We ran PBE on tetragonal LaBiGa₂O₆ [P4/mmm] and found that its lowest optical phonon at the zone centre (negative if imaginary) is -167.2 cm⁻¹, its mean electronic relative permittivity is 6.606, its long-wavelength refractive index (mean over directions) is 2.570 and its birefringence (extraordinary less ordinary index) is -0.057.